1L-BiOCl on a Pt(111) electrode was studied in r2SCAN+rVV10, where its unrelaxed work of separation equals 0.460 J/m², its spacing equals 2.94 Å, its work function of the contact equals 5.87 eV and its change of vacuum level on adding the sheet equals -0.661 eV.
Within r2SCAN+rVV10 with HSE06 band edges, a MoS2/phosphorene heterobilayer is found to have an electron barrier from the lower sheet into the upper of -0.301 eV.
Within r2SCAN with HSE06 band edges, the Gd/BAs(110) interface (remark: this method failed a lab check: a barrier's change between two contacts on one III–V crystal; this method failed a lab check: a barrier's change between two nitrides or other such compounds on Si or Ge; 4f levels left out) is found to have an electron barrier of 1.41 eV and a hole barrier of 0.349 eV.
cubic KI(100) deposited on orthorhombic SrCaSn(100) was studied in r2SCAN+rVV10, where its work of separation equals 0.504 J/m², its shortest distance across equals 3.18 Å and its interface dipole equals 0.261 eV.